Calculations on Co1 S1 Te1 (space group P3m1, trigonal) with r²SCAN+rVV10 yield an interband part of Im ε(ω) at a photon energy of 0.5 eV of 23, an interband part of Im ε(ω) at a photon energy of 0.75 eV of 26, an interband part of Im ε(ω) at a photon energy of 1 eV of 29, an interband part of Im ε(ω) at a photon energy of 1.25 eV of 22, an interband part of Im ε(ω) at a photon energy of 1.5 eV of 11 and an interband part of Im ε(ω) at a photon energy of 2 eV of 20.